{"formula": "Ba₂HFCl₂", "sg": "P4̄m2, #115", "xc": "SevenNet-l3i5+D3(BJ) (machine-learned potential)", "mean atomic volume [A^3/atom]": 23.4}
{"formula": "Hf₂SnPtSe₈", "sg": "P2/m, #10", "case": "+1.2% uniaxial strain along [100]", "xc": "r²SCAN+rVV10", "mean atomic volume [A^3/atom]": 24.9}